Computed values

Compound  Symmetry  Theory  Au–neighbour distance averaged over the 15 closest atoms [angstrom]
AuNi3In  C2/m, No. 12  PBEsol  2.835